Computed values

With DD-PBE0, we obtain for one extra H2O molecule (intact or dissociated into two OH groups) in amorphous In-Ga-Zn-O (In:Ga:Zn = 1:1:4) (mean over near-void sites) (remark: a learned potential made the glass; not checked against measurements, and a related check on crystals missed) an energy as two hydroxyls less that as the whole molecule of -0.61 eV. With HISS, we obtain for a water molecule added to amorphous gallium–zinc oxide (Ga:Zn = 5:1), either intact or as two hydroxyl groups (at a site beside a void where it rests at charge 0 as a whole molecule, with O bonded to Ga at 2.05 Å) (remark: a learned potential made the glass; not checked against measurements, and a related check on crystals missed; one site in one model; includes a lasting rearrangement of the glass) an energy as two hydroxyls less that as the whole molecule of 0.63 eV. Calculations on a water molecule added to amorphous indium–zinc oxide (In:Zn = 1:3), either intact or as two hydroxyl groups (at a site beside a void where it rests at charge 0 as two hydroxyls, with O bonded to Zn at 2.00 Å, In at 2.14 Å, Zn at 2.15 Å, and O bonded to Zn at 1.94 Å, Zn at 2.02 Å, Zn at 2.10 Å) with HSE06 (remark: a learned potential made the glass; not checked against measurements, and a related check on crystals missed; one site in one model; includes a lasting rearrangement of the glass) yield an energy as two hydroxyls less that as the whole molecule of -0.45 eV.